amorphous oxide of Ga and Zn in the atomic ratio 5:1, Ga atom (bonded to 4 O at 1.82 to 1.86 Å) (the higher in coupling of 2 such), defect-free, quenched sample 2
functional: LAK on r2SCAN geometries
remark: such values missed their lab check; a learned potential made the glass
gallium-71 quadrupolar coupling C_Q: 14.0 MHz